Computed values

| formula | system | functional | remark | highest occupied level of the slab relative to the vacuum level after the reaction and removal of any gaseous product [eV] | E_LUMO of the reacted slab vs. vacuum (any gas-phase product removed) [eV] | Δμ_⊥ per cell after the step vs. the surface before it (positive outward, any gas product removed) [e Å] |
|---|---|---|---|---|---|---|
| α-cristobalite SiO2(101) with 4.9 single silanols per nm² | reaction Y-O-H* + GaMe3 → Y-O-GaMe2* + CH4 (next cycle's ligand exchange; following O-H* + YCp3 → O-Y(C5H5)2* + CpH and then O-Y(C5H5)2* + H2O → O-Y(C5H5)(OH)* + CpH and then O-Y(C5H5)(OH)* + H2O → O-Y(OH)2* + CpH; the grafted Y is bonded to three O and one OH of the surface), 1.63 nm² cell | r2SCAN+rVV10 | a surface group had already gained or lost an atom, unlike in the equation; the starting fragment isn't quite the equation's | -5.76 | -1.44 | -0.05 |